Simulation summary

formula & case & method & remark & result \\
\hline
bare Cu(111) & reaction Hf(MeCp)2Me(OMe) → Hf(MeCp)2(OMe)* + Me* (Hf(MeCp)2Me(OMe) = methoxo(methyl)bis(methylcyclopentadienyl)hafnium) at a full inhibitor layer of butylphosphonic acid (bound by BuPO3H2 → PC4H10O3* + ½ H2; 5.4 per nm²), 1.48 nm² cell, gas at 10 Pa & transition-state theory on rev-vdW-DF2//r2SCAN+rVV10 & not checked against measurements; a product has no bond to the surface, and might desorb; a surface atom is drawn up, over an unknown barrier; from a constrained structure, not a true saddle; the inhibitors move aside, over an unknown barrier; the top may be a constrained point on the way into the layer; with estimated vibrations & log kb (base 10, backward reaction, s⁻¹) at 250 °C 8.5 \\
bare TiN(100) slab & reaction MoO2Cl2 → MoO2Cl* + Cl* at a full inhibitor layer of pyridine (bound by pyridine → C5H4N* + ½ H2; 4.5 per nm²), supercell area 1.78 nm², p_gas = 10 Pa & transition-state theory on r2SCAN+rVV10 & not checked against measurements; from a constrained structure, not a true saddle; the top may be a constrained point on the way into the layer; with estimated vibrations & log kb (base 10, backward reaction, s⁻¹) at 400 °C 3.6 \\
amorphous SiO2 with 4.1 OH per nm² & reaction [C4H9O3P]H* + HfI4 → [C4H9O3P]HfI3* + HI at a full inhibitor layer of butylphosphonic acid (bound by BuPO3H2 + OH* → PC4H10O3* + H2O; 3.4 per nm²), 1.45 nm² cell, gas at 10 Pa & transition-state theory on HSE06-D3(BJ)//r2SCAN+rVV10 & not checked against measurements; a chelated product may be lower; one patch of a glass that a learned potential made; the slab has a lower form; with estimated vibrations & log kb (base 10, backward reaction, s⁻¹) at 250 °C 10.5; Arrhenius activation energy for product desorption into the gas phase at 250 °C 0.73 eV; log10 k_des (k_des in s⁻¹) for the gaseous product at 250 °C 9.2 \\
clean W(110) surface & reaction LaCp3 → C15H14La* + H* (by C-H scission; LaCp3 = tris(cyclopentadienyl)lanthanum), supercell area 1.13 nm², p_gas = 10 Pa & transition-state theory on r2SCAN+rVV10 & this method missed its lab check on sticking probabilities; crowded by its periodic images & log kb (base 10, backward reaction, s⁻¹) at 250 °C 1.0; log10 of the reactive sticking probability at 250 °C 0.0 \\
clean Ru(0001) surface & reaction C6H13S* + H2 → HexSH + H* at a full inhibitor layer of hexanethiol (bound by HexSH → C6H13S* + ½ H2; 5.7 per nm²), supercell area 1.57 nm², p_gas = 10 Pa & transition-state theory on rev-vdW-DF2//r2SCAN+rVV10 & r2SCAN+rVV10 missed its lab check on layers' densities and losses; a higher saddle may lie on the way; a lower path may exist & log kb (base 10, backward reaction, s⁻¹) at 250 °C 12.4; log10 of the reactive sticking probability at 250 °C -15.5 \\
a-HfO₂ with a surface OH coverage of 6.7 per nm² & reaction [CH3O3S]* + HfCp(NMe2)3 → NMe2* + [CH3O3S]Hf(C5H5)(NMe2)2* (HfCp(NMe2)3 = (cyclopentadienyl)tris(dimethylamido)hafnium) at a full inhibitor layer of methanesulfonic acid (bound by MeSO3H + OH* → CH3SO3* + H2O; 4.2 per nm²), supercell area 1.19 nm², p_gas = 10 Pa & transition-state theory on optB88-vdW//r2SCAN+rVV10 & not checked against measurements; from a constrained structure, not a true saddle; in the adsorbed product the ligand only bridges to the surface; one patch of a glass that a learned potential made; other bonds change too; with estimated vibrations & log kb (base 10, backward reaction, s⁻¹) at 250 °C -0.8 \\
clean Mo(110) surface & reaction Mo(NMe2)4 → C8H23MoN4* + H* (by C-H scission; Mo(NMe2)4 = tetrakis(dimethylamido)molybdenum) at a full inhibitor layer of butanethiol (bound by BuSH → C4H9S* + ½ H2; 5.9 per nm²), less one molecule per cell,, supercell area 1.54 nm², p_gas = 10 Pa & transition-state theory on rev-vdW-DF2//r2SCAN+rVV10 & not checked against measurements; a higher saddle may lie on the way; a product has no bond to the surface, and might desorb; an unconfirmed saddle; with estimated vibrations & log kb (base 10, backward reaction, s⁻¹) at 250 °C -10.5 \\
a-Al₂O₃ with a surface OH coverage of 7.2 per nm² & reaction WF6 → WF5* + F* at a full inhibitor layer of bis(dimethylamino)dimethylsilane (bound by SiMe2(NMe2)2 + H* → SiC4H12N* + C2H7N; 1.8 per nm²), supercell area 1.11 nm², p_gas = 10 Pa & transition-state theory on r2SCAN+rVV10 & not checked against measurements; a product has no bond to the surface, and might desorb; a surface atom is drawn up, over an unknown barrier; from a constrained structure, not a true saddle; one patch of a glass that a learned potential made; other bonds change too; the slab has a lower form; the top may be a constrained point on the way into the layer; with estimated vibrations & log kb (base 10, backward reaction, s⁻¹) at 400 °C -2.6 \\
native copper oxide modeled as Cu₂O(100) with 5.6 bridging OH nm⁻² & reaction O-H* + MoCp2H2 → O-MoH2(C5H5)* + CpH (with that O pulled off the surface; MoCp2H2 = bis(cyclopentadienyl)dihydridomolybdenum), supercell area 1.43 nm², p_gas = 10 Pa & transition-state theory on rev-vdW-DF2//r2SCAN+rVV10 & this method missed its lab check on sticking probabilities; other bonds change too; with estimated vibrations & log kb (base 10, backward reaction, s⁻¹) at 250 °C 4.7 \\